Q: What does RPBE + defect scattering theory give for tetragonal CuAl2 (I4/mcm) (remark: not checked against measurements)?
A: The off-stoichiometry residual resistivity coefficient per at.% Cu excess, for Cu atoms occupying Al sites at low defect concentration is 2.19 uOhm cm and the off-stoichiometry residual resistivity coefficient per at.% Al excess, for Al atoms occupying Cu sites at low defect concentration is 1.13 uOhm cm.

Q: What does ωB97X-D3(BJ) give for the transition state of the gas-phase ligand exchange Pt(MeCp)(CH3)3 + Al(CH3)3 → Pt(CH3)4 + Al(MeCp)(CH3)2 (step 1 of 2 on the singlet surface)?
A: The d(Pt–C) for the bond broken by the reaction is 2.29 Å, the Mayer bond order (MBO) of the Pt–C bond cleaved during the reaction is 1.02, the d(Al–C) for the bond broken by the reaction is 1.98 Å, the Mayer bond order (MBO) of the Al–C bond cleaved during the reaction is 0.98, the r(Pt–C) for the bond made in the reaction is 3.05 Å and the Mayer bond order (MBO) of the Pt–C bond created during the reaction is 0.15.

Task: estimate the transition-state theory on rev-vdW-DF2//r²SCAN+rVV10 result for the reaction AlMe3 → C3H8Al* + H* (by C-H scission; AlMe3 = trimethylaluminium) on clean Cu(111) surface (0.88 nm² slab cell, gas phase at 10 Pa) (remark: this method missed its lab check on sticking probabilities).
Answer: Arrhenius parameter Ea for the rate constant from the adsorbed state at 250 °C 0.92 eV, log10 of the forward rate constant from the adsorbed state (s⁻¹) at 250 °C 3.7, log10 of the rate constant of the reverse reaction in s⁻¹ at 250 °C 6.5 and log10 of the reaction probability at 250 °C -7.1

Task: estimate the r²SCAN+rVV10 result for polar Pca2₁ HfO2 containing Gd on 12.5% of cation sites together with compensating O-site vacancies on 3.12% of O sites ((001) film, +2% biaxial strain, one Hf28Gd4O62 SQS).
Answer: calculated density 9.804 g/cm³ and effective polar-mode frequency 268 cm^-1

Q: What does DD-r²SCAN give for an Al substitutional on In in c-In2O3 (on In bonded to 6 O at 2.19 Å on average, magnetization 1 μB per cell at charge +1 and 0 μB per cell at charge 0, not the lowest-energy form at charge 0) (remark: such values missed their lab check)?
A: The ħΩ (charge +1, +1/0 configuration coordinate) is 31 meV, the structural relaxation energy of the q = 0 state from the atomic positions of the q = +1 state is 1.52 eV, the electron–phonon coupling strength (Huang–Rhys factor) in charge state 0, from the geometry of charge state +1 is 37, the ħΩ (charge 0, +1/0 configuration coordinate) is 38 meV and the 0 K emission peak width (FWHM) for capture of a CBM electron by the +1 charge state is 0.58 eV.

Q: What does r2SCAN give for an O atom (bonded to 2 In, 1 Ga and 1 Zn; 3.62 Å from the defect) at interstitial H (charge +1; as a hydroxyl; nearest metals Zn at 2.5 Å, Ga at 2.7 Å, In at 2.8 Å, Zn at 2.9 Å and Zn at 3.0 Å) in low-density amorphous InGaZnO4 (5.53 g/cm³) (remark: not checked against measurements; a learned potential made the glass; without the cell's charged background, about 0.2 eV higher per unit of positive charge; with the core hole its sign may differ)?
A: The initial-state chemical shift of the O 1s binding energy from its mean in the defect-free film is 0.33 eV and the O 1s BE shift (initial state only, same atom, defective minus pristine) is 0.19 eV.

Task: estimate the RPBE//rev-vdW-DF2 result for the decomposition of adsorbed Al(acac)I into adsorbed AlI and adsorbed acetylacetonate on IrAl(110) with Al/Ir termination (acac: acetylacetonate) (remark: this method puts whole depositions too far uphill).
Answer: energy change of the surface reaction, each species adsorbed on its own 0.67 eV

Q: What does CCSD(T)//ωB97X-D3(BJ) give for the gas-phase ion-pair formation e⁻ + MeN=CH2 → H2CN⁺ (rearranged) + CH3⁻ + e⁻ (parent molecule: N-methylmethanimine) (remark: not checked against measurements)?
A: The Eth (thermochemical, 0 K) is 10.35 eV.

Task: estimate the harmonic transition-state theory on RPBE//rev-vdW-DF2 result for the reaction Ti(CH3CH(CH2)CH3)(CH3)Cl2* → Ti(CH3C(CH2)CH3)(CH3)Cl2* + H* on Al-terminated γ-TiAl(110) (remark: further bonds break past the saddle).
Answer: log10(k1/s⁻¹), forward step, T = 200 °C 4.7, log10(k1/s⁻¹), forward step, T = 300 °C 6.2, log10(k1/s⁻¹), forward step, T = 400 °C 7.2 and log10 kb (s⁻¹ per site, unit coverages) at 300 °C 9.2

Task: estimate the harmonic transition-state theory on optB88-vdW//rev-vdW-DF2 result for the reaction RuCl(CO)3* + AlH3Cl* → RuHCl(CO)3* + AlH2Cl* on Ru(0001) (remark: the same calculation in rev-vdW-DF2 missed its lab check on barriers; a ligand is bound by another atom than usual; only an estimate, as no saddle converged).
Answer: log10 kb (s⁻¹ per site, unit coverages) at 300 °C 8.8

Task: estimate the PBEsol on rescaled r²SCAN geometries result for a free-standing wire, 0.61 nm across and running along [111], of cubic W (Im-3m) (temperature 300 K, axial current flow, 5 atoms in the 1D unit cell) (remark: not checked against measurements).
Answer: ballistic conductance Gb 6.12 G₀, ballistic conductance per unit cross-sectional area 1.65 ×10¹⁵ S/m², ballistic conductance per unit area relative to bulk 1.73 and (σ/τ)/(σ/τ)_bulk at equal constant τ 1.04

Task: estimate the r2SCAN result for N substituting for O in a stack of amorphous ZrO2 sandwiched between TiN(001) electrodes, with 5.2 nm⁻² of excess O (interface #1, 2.0 Å from the electrode's outermost atomic layer, first shell of 1 Ti and 2 Zr, 8.6×10¹³/cm²) (remark: one site in one model; not checked against measurements).
Answer: defect formation energy at the electrode Fermi level, referenced to N2 and O2 molecules 3.63 eV